r2SCAN+rVV10 run on bilayer-stepped 4H-SiC(000-1), otherwise H-saturated, reaction SiCl4(g) → SiCl3* + Cl* (dissociative adsorption; SiCl3 goes to the C atom and Cl to the Si atom) at an atom of a step's edge and the lower terrace's nearest (bare Si and bare C), 2.62 nm² cell finished: Bader charge of the reacting C atom at the transition state = -2.79 e, Bader charge of the reacting Cl atom at the transition state = -0.76 e
harmonic transition-state theory on RPBE//rev-vdW-DF2 run on the reaction SiH2CH2CHCH2* → CH2CHCH2* + SiH2* on Ni/Si-terminated NiSi(111) finished: log10 of the rate constant of the forward reaction in s⁻¹ at 200 °C = 1.6, log10 of the rate constant of the forward reaction in s⁻¹ at 300 °C = 3.5, log10 of the rate constant of the forward reaction in s⁻¹ at 400 °C = 4.8, log10 of the reverse reaction rate per site in s⁻¹ at unit coverages and 300 °C = -1.0
ωB97M-V//r2SCAN+rVV10 run on uncovered monoclinic HfO2 (-111), etch step *Hf + *OH + HCl(g) → *Hf-Cl + H2O(g) (HCl turning OH into H2O; once the site has reacted with 1 HCl), 1.31 nm² cell (remark: not checked against measurements; a barrierless path may exist; other bonds change too) finished: overall activation barrier including product desorption (maximum energy increase from any state to a subsequent one) = 0.59 eV
HSE06 on r2SCAN geometries run on amorphous In-Zn oxide (In:Zn = 2:1), O atom (bonded to 3 In and 1 Zn; 3.78 Å from the defect) at an O vacancy holding two H (charge 0; as two H on metals; the missing O was bonded to 2 In and 2 Zn; nearest metals In at 2.1 Å, Zn at 2.2 Å, Zn at 2.3 Å, In at 2.3 Å and Zn at 3.3 Å) (remark: such values missed their lab check; a learned potential made the glass) finished: ¹⁷O quadrupolar coupling constant C_Q = -3.07 MHz
r2SCAN-D4//ωB97X-D3(BJ) run on gas-phase ion-pair formation e⁻ + HfEt(NMe2) → HfEt⁺ (rearranged) + NMe2⁻ + e⁻ (remark: not checked against measurements; the spin-orbit correction may lower a closed shell slightly too much) finished: thermodynamic threshold energy at 0 K = 9.64 eV
LAK on r2SCAN geometries run on amorphous InZnO_x (In/Zn = 5/1), O atom (bonded to 3 In and 1 Zn; 3.14 Å from the defect) at an O vacancy (charge +2; the missing O was bonded to 4 In and 1 Zn; nearest metals Zn at 2.2 Å, In at 2.5 Å, In at 2.6 Å, In at 2.7 Å and In at 2.8 Å) (remark: such values missed their lab check; a learned potential made the glass) finished: ¹⁷O quadrupolar coupling constant C_Q = 2.77 MHz
PW6B95-D3(BJ)//ωB97X-D3(BJ) run on the gas-phase abstraction SiHCl3 + CF3 → SiCl3 + CHF3 finished: ΔH_rxn at 298 K = -59.6 kJ/mol
RPBE//rev-vdW-DF2 run on Ti(CH3CH(CH3)O)3 adsorbed on Si/Ti-terminated Ti5Si3(0001) (remark: the same calculation in rev-vdW-DF2 missed its lab check; the program warned about an electronic state) finished: energy of formation from Ti(s), CH4(g), H2O(g) and H2(g) = 3.64 eV
HSE06 run on an N vacancy near the interface of Si2N2O on Si(001), 0.7 Å into the amorphous Si2N2O from interface 2, at a site bonded to 3 Si (remark: one site in one model; shallow levels aren't counted; the defect moves or rebonds away from this site) finished: stable charge q for E_V ≤ E_F ≤ E_C of Si = 1 e
LDA run on Hf0.5Zr0.5O2:Ga (Pca2₁, 6.25% cation-site substitution, 1.56% of O sites vacant for charge balance), (001) film at 0% biaxial strain, one quasi-random Hf15Zr15Ga2O63 cell, uniform polarization reversal through the tetragonal structure (remark: the same calculation in r2SCAN+rVV10 missed its lab check; real films switch at far lower fields) finished: ideal coercive field from the steepest point of the switching energy profile, forward = 7.0 MV/cm, E_c (intrinsic, max. path slope, backward) = 4.1 MV/cm
r2SCAN+rVV10//rev-vdW-DF2 run on surface reaction CH3OH* + Br* ⟶ CH3O* + HBr* on the Mo(110) slab (remark: the same calculation in rev-vdW-DF2 missed its lab check) finished: activation energy relative to the separately adsorbed reactants = 1.43 eV
rev-vdW-DF2 run on reaction W(OH)F4* + H* → WF4* + H2O* on Si-terminated tetragonal WSi2(112) (remark: this method missed its lab check; only an estimate, as no saddle converged) finished: activation energy relative to the separately adsorbed reactants = 2.35 eV
r2SCAN+rVV10 run on SiH3(NiPr2) adsorbed on the bare (111) facet of Ir, coverage 0.98 per nm², intact (remark: this method missed its lab check; at best metastable, as a reacted form is lower in r2SCAN+rVV10) finished: ΔE_ads (negative means binding) = -0.94 eV
LC-ωPBE-D3(BJ)/SMD//B3LYP-D4 with no outer waters run on aqueous conversion of [Co(C6H4O2)(H2O)4] (octahedral, quartet, ligand bound by 2 phenolic O) to [Co(C6H5O2)(OH)(H2O)2] (trigonal bipyramidal, quartet, ligand bound by 1 phenolic O and 1 phenolic OH, protonated at coordinated phenolic O), balanced by liquid water; ligand, in any protonation state: catecholate (remark: not checked against measurements) finished: standard-state Gibbs free energy change (25 °C) = 5.1 kJ/mol
ωB97X-D3(BJ) run on transition state of the gas-phase abstraction Cu(dmap)2 + H → Cu(CH3N(CH2)CH2CH(CH3)O)(dmap) + H2, singlet path; dmap: 1-dimethylamino-2-propoxide (remark: spin-contaminated) finished: modulus of the imaginary frequency ω‡ = 412 cm^-1, length of the additional Cu-H bond between the two reactants = 1.78 Å, bond order (Mayer) of the additional Cu···H bonding interaction between the reactants = 0.37, sum of Hirshfeld charges on the atoms of the first reactant = 0.05 e, magnitude of the net spin population on the first reactant's atoms = 0.08
ωB97M(2) with measured sublimation enthalpies and rev-vdW-DF2's formation energy of the solid run on the reaction Co(Me-amd)2(g) + 3/2 Al(CH3)2Cl(g) → CoAl(s) + 1/2 AlCl3(g) + 2 CH3CN(g) + 5/2 C2H2(g) + 2 HCN(g) + 7 H2(g), Me-amd: N,N'-dimethylacetamidinate (remark: the same calculation in ωB97M-V missed its lab check) finished: 298 K reaction enthalpy = 8.90 eV